First-principles data

DD-RSH-CAM run on cubic ordered Ga0.75Al0.25P (#215), Cl_{i} defect, an ordered alloy finished: nearest-neighbor Cl-P distance (charge state +1) = 2.08 Å, nearest-neighbor Cl-Al distance (charge state -1) = 2.24 Å